First-principles data

[DFT (LDA)] P1 Pd1 Sc1 (No. 62) (remark: doubtful: it includes the strain energy of another functional's geometry): formation energy = -1.37 eV per atom